With HSE06, we obtain for Cs2AuRhF6 [Fm-3m] a formation energy of -2.02 eV atom⁻¹.
Calculations on tetragonal KLiSeO4 [I-4m2, no. 119] with r²SCAN (remark: doubtful: a missing or small moment may come from starting with too little spin, or none) yield a formation energy of -0.76 eV atom⁻¹.
Calculations on tetragonal Sc2V2SiGe [I4mm, no. 107] with r²SCAN yield a formation energy of -0.65 eV atom⁻¹.
Calculations on trigonal AgCuBr6 [P312, no. 149] with r²SCAN yield a formation energy of -0.24 eV atom⁻¹.
Calculations on orthorhombic Ag3In2 [Fddd, no. 70] with r2SCAN-L (remark: doubtful: it includes the strain energy of another functional's geometry) yield a formation energy of 0.04 eV atom⁻¹.
Calculations on Ti3Pt4Bi4 [I-42m] with WC (remark: doubtful: it includes the strain energy of another functional's geometry) yield a formation energy of -0.51 eV atom⁻¹.
Calculations on orthorhombic Ni5In3 [Cmmm, no. 65] with N12 (remark: doubtful: it includes the strain energy of another functional's geometry) yield a formation energy of -0.18 eV atom⁻¹.
Calculations on orthorhombic Ni2SnSb [Amm2, no. 38] with LDA (remark: doubtful: it includes the strain energy of another functional's geometry) yield a formation energy of -0.12 eV atom⁻¹.
With AM05, we obtain for ZrHf2Al4 [I4/mmm] a formation energy of -0.36 eV atom⁻¹.
Calculations on CdGaAsSe [R3m] with vdW-DF2 yield a formation energy of -0.44 eV atom⁻¹.
Calculations on RbKSc2P2O [I4mm] with PBEsol yield a formation energy of -1.54 eV atom⁻¹.
Calculations on hexagonal Sr2NiSi3 [P-62m, no. 189] with PBEsol yield a formation energy of -0.53 eV atom⁻¹.
Calculations on tetragonal TiRu2Pt [P4/mmm, no. 123] with r2SCAN-L (remark: doubtful: it includes the strain energy of another functional's geometry) yield a formation energy of -0.46 eV atom⁻¹.
Calculations on monoclinic ScCr5 [C2/m, no. 12] with LDA (remark: doubtful: it includes the strain energy of another functional's geometry) yield a formation energy of 0.23 eV atom⁻¹.
Calculations on rhombohedral AuTaH6 [R-3m, no. 166] with PBEsol yield a formation energy of 0.32 eV atom⁻¹.
With HSE06, we obtain for tetragonal Sr3TiGeO7 [I4mm, no. 107] a formation energy of -2.81 eV atom⁻¹.
Calculations on trigonal Hg6TeS5 [P31m, no. 157] with PET-OMat-S+D3(BJ) (machine-learned potential) yield a formation energy of -0.17 eV atom⁻¹.
Calculations on trigonal TeSe2 [P-3m1, no. 164] with RPA@r2SCAN yield a formation energy of 0.06 eV atom⁻¹.
With r²SCAN, we obtain for rhombohedral In3Al2As5 [R-3m, no. 166] a formation energy of -0.19 eV atom⁻¹.
Calculations on tetragonal PbHg4S3Te2 [I4/mmm, no. 139] with WC (remark: doubtful: it includes the strain energy of another functional's geometry) yield a formation energy of -0.33 eV atom⁻¹.
Calculations on tetragonal RuIn2 [P4/mmm, no. 123] with LDA (remark: doubtful: it includes the strain energy of another functional's geometry) yield a formation energy of -0.08 eV atom⁻¹.
Calculations on C26H16S2 [P2/c] with HSE06+D3(BJ) (remark: doubtful: it includes the strain energy of another functional's geometry) yield a formation energy of 0.02 eV atom⁻¹.
Calculations on trigonal Pt4Cu2Se3S3 [P3m1, no. 156] with PBEsol yield a formation energy of -0.26 eV atom⁻¹.
Calculations on trigonal InAlNSb [P3m1, no. 156] with r²SCAN yield a formation energy of -0.19 eV atom⁻¹.
With MACE-MPA-0 (machine-learned potential), we obtain for rhombohedral IrCo2AgAl4 [R-3m, no. 166] a formation energy of -0.48 eV atom⁻¹.
Calculations on monoclinic Sc3Se2S2 [C2/m, no. 12] with vdW-DF (remark: doubtful: it includes the strain energy of another functional's geometry) yield a formation energy of -1.98 eV atom⁻¹.
Calculations on rhombohedral TiHfCN [R3m, no. 160] with PET-OMAD-S (machine-learned potential) yield a formation energy of -1.49 eV atom⁻¹.
Calculations on orthorhombic V3Ga3Al2 [Pmmm, no. 47] with PET-OMAD-S (machine-learned potential) yield a formation energy of -0.21 eV atom⁻¹.
Calculations on rhombohedral Lu2CoCuO6 [R-3, no. 148] with r²SCAN yield a formation energy of -2.38 eV atom⁻¹.
Calculations on trigonal Ta4Al2CN [P-31m, no. 162] with PET-OMat-S (machine-learned potential) yield a formation energy of -0.62 eV atom⁻¹.
With OFR2, we obtain for orthorhombic HfV3Mo2Ge4 [Amm2, no. 38] (remark: doubtful: it includes the strain energy of another functional's geometry) a formation energy of -0.24 eV atom⁻¹.
Calculations on monoclinic Pt3TiTeSe7 [Cm, no. 8] with HSE06+D3(BJ) (remark: doubtful: it includes the strain energy of another functional's geometry) yield a formation energy of -0.58 eV atom⁻¹.